First-principles data

| formula | symmetry | expt. | theory | remark | formation energy [eV per atom] |
|---|---|---|---|---|---|
| Ba2 F3 Hf2 N3 | P-4m2 | - | DFT (PBEsol) | - | -2.39 |
| beta-brass (CuZn) | Pm-3m | formation enthalpy -23 kJ/mol | r2SCAN meta-GGA | - | -0.10 |
| Ge1 Pd1 Pt3 Si3 | Pm | - | rev-vdW-DF2 | doubtful: it includes the strain energy of another functional's geometry | -0.58 |
| Ag2 Gd4 Sb1 Tb1 | I4/mcm | - | PBE+U | - | -0.41 |